Migration of the Zn interstitial in cubic Zn4SeS3 (space group P-43m, No. 215) (ion charge: 2, path: the easiest) was studied in r2SCAN on a learned potential's paths, where its migration energy barrier equals 0.52 eV.